{"formula": "LaZn4Ga2", "sg": "#65", "xc": "PET-OMat-S (machine-learned potential)", "bulk modulus [GPa]": 69}
{"formula": "Ca2LaIr", "sg": "Cmcm", "xc": "DFT-PBEsol", "formation enthalpy [eV/atom]": -0.36}
{"formula": "Au3Ag6In2", "sg": "#12", "xc": "DFT (r2SCAN)", "DOS within ~0.4 eV of E_F [states/eV per atom]": 0.264, "Voigt–Reuss–Hill shear modulus [GPa]": 23.02, "Hill-averaged Young's modulus [GPa]": 64.46, "ν (Hill average)": 0.400, "longitudinal sound speed in the polycrystalline material [km s⁻¹]": 3.354, "v_t (polycrystal) [km s⁻¹]": 1.370}
{"formula": "Al5PtPd2", "sg": "#139", "xc": "PET-OMat-S (machine-learned potential)", "volume [Å3/atom]": 14.9}